Computed values

With DFT-r2SCAN, we obtain for a Ga atom (bonded to 4 O; 3.54 Å from the defect) at interstitial H (charge -1; as a hydroxyl; nearest metals In at 2.6 Å, Zn at 2.6 Å, Ga at 3.0 Å, Ga at 3.0 Å and Ga at 3.1 Å) in amorphous InGaZnO4 of low density (5.24 g/cm³) (remark: not checked against measurements; a learned potential made the glass; metals trap two of the electrons, and in HSE06 such forms are almost never as stable as charge +1; without the cell's charged background, about 0.2 eV higher per unit of positive charge; with the core hole its sign may differ) an initial-state Ga 1s binding energy relative to the average for gallium in the defect-free film of -0.23 eV and a Ga 1s binding energy shift without final-state effects, relative to the same atom in the absence of the defect of 0.01 eV.
With LDA on r2SCAN+rVV10 geometries, we obtain for a substrate-free HfO₂ film 6 cation layers thick, cut parallel to the (100) plane of the non-polar Pbcn crystal (2 adsorbed H₂O per face per 30 Å² surface unit cell, indices based on a 4.9 × 5.7 × 5.2 Å unit cell) (remark: the same calculation in r2SCAN+rVV10 missed its lab check) a surface energy (mean of both faces, relative to the crystal and free H2O at 0 K) of -0.38 J m-2 and a mean H₂O uptake energy per molecule, relative to the adsorbate-free film (negative if downhill) of -2.320 eV.
With r2SCAN+rVV10//rev-vdW-DF2, we obtain for RuO₄ on Al-terminated RuAl(100) with 4.7 preadsorbed C₂H₅ per nm² (1.07 nm² of surface per periodic cell) (remark: the same calculation in rev-vdW-DF2 missed its lab check on clean surfaces; the layer rearranges into a higher form than its reference, and a lower one may exist; the surface itself rearranges) a change in adsorption energy relative to the clean surface (positive = weaker binding) of 1.34 eV.
With scalar-relativistic r2SCAN, we obtain for an isolated neutral N–Cd atom pair (spin-polarized (unrestricted), lowest state found) a ⟨S²⟩ at 0.45 Å of 0.76, a ⟨S²⟩ at 0.5 Å of 0.76, a ⟨S²⟩ at 0.6 Å of 0.76, a ⟨S²⟩ at 0.7 Å of 0.76, a ⟨S²⟩ at 0.8 Å of 0.75 and a ⟨S²⟩ at 0.9 Å of 0.75.
Calculations on interstitial O in a non-crystalline In-Ga-Zn mixed oxide (In:Ga:Zn = 1:4:1 by moles of metal) (local structure when q = 0: peroxide unit, one O bound to Ga/Ga at 1.92/1.95 Å, the other to Zn/In at 2.07/2.25 Å) with DFT-r2SCAN (remark: a learned potential made the glass; not checked against measurements, and a related check on crystals missed; a single hole may be bound too weakly; one site in one model) yield an effective U of the defect of -0.04 eV.
With HSE06 on r2SCAN geometries, we obtain for an In atom (bonded to 6 O at 2.13 to 2.27 Å) in amorphous In-Ga-Zn-O (In:Ga:Zn = 3:1:2) (defect-free quenched configuration #2) (remark: such values missed their lab check, which had only other elements; a learned potential made the glass) a nuclear quadrupole interaction constant C_Q(¹¹⁵In) of -149 MHz.
Calculations on the elementary step CHCH₂CCCHCHC* + O* → CHCHCCCHCHC* + OH* on Ir(211) with optB88-vdW//rev-vdW-DF2 (remark: not checked against measurements) yield a reaction energy E_rxn, non-interacting separate adsorbates of -0.12 eV.
Calculations on an antiparallel bilayer of CdI2-type ZnCl2 on H-MoTe2 in AbA BaC stacking (registry given bottom first, anions in caps, strained to a shared lattice constant a) with rev-vdW-DF2 with spin-orbit coupling (remark: not checked against measurements) yield a calculated bandgap of 0.99 eV.